Simulation summary

compound, symmetry, functional, remark, formation energy [eV atom⁻¹], observed
rhombohedral ScSb3Se3Te3, "R3m, #160", optB88-vdW, doubtful: it includes the strain energy of another functional's geometry, -0.4, -
orthorhombic YV5Al7, "Imm2, #44", PBE, -, -0.2, -
monoclinic ordered PbZr0.5Hf0.5O3, "Pm, #6", MACE-MPA-0+D3(BJ) (machine-learned potential), -, -2.7, -
cubic LiPt2Sn, "Fm-3m, #225", PET-MAD-S 1.6 (machine-learned potential), -, -0.6, -
cubic NiGaAs, "F-43m, #216", LDA, -, -0.3, -
LaLuSe3, P21/m, r2SCAN, doubtful: it includes the strain energy of another functional's geometry, -2.2, -
orthorhombic TaMnZn, "Ama2, #40", PET-OMat-S (machine-learned potential), -, 0.0, -
tetragonal PbSrNb2O6, "P4/mmm, #123", r2SCAN, -, -2.7, -
cubic perovskite SRO, -, PBE, doubtful: it includes the strain energy of another functional's geometry, -1.7, -
CdZnO2, Cmmm, MACE-MPA-0 (machine-learned potential), -, -1.3, -
In4Ga3AlN8, P-4, MACE-MPA-0 (machine-learned potential), -, -0.3, -
hexagonal NbAl5, "P6322, #182", PBE, -, -0.2, -
tetragonal SiPb, "I-4m2, #119", SCAN, doubtful: it includes the strain energy of another functional's geometry, 0.6, -
InGaSb2, P3m1, LDA, -, -0.1, -
monoclinic V2CrTa3C6, "C2/m, #12", PET-OMat-S (machine-learned potential), -, -0.4, -
B1 barium selenide, -, PBE, -, -2.1, formation enthalpy = -1.93 eV/atom (298.15 K)